Crystal; Symmetry; Case; Method; Remark; Result
monoclinic zirconium(IV) oxide; -; neutral O vacancy (on the site with bonds of Zr 2.15, Zr 2.17, Zr 2.26, Zr 2.27 Å), q = 0; HSE06 hybrid DFT; this method missed its lab check; defect formation energy (reference: ½ O2, isolated molecule) 6.25 eV
BaMgO2; Cmcm; native O interstitial, growth conditions most conducive to defect formation; r2SCAN with HSE06 band edges; further charges may be stable; defect formation energy with E_F halfway between the VBM and CBM 1.40 eV
UAu2In; Fm-3m; (111) surface, ending in In over Au and, on the other side, ending in Au over U; r2SCAN meta-GGA; -; "mean surface energy γ 1.16 J/m^2; average tensile surface stress (τ_11 + τ_22)/2 1.0 N/m"
Zr2CO; R3m; -; r2SCAN meta-GGA; -; volume per atom 12.8 Å³/atom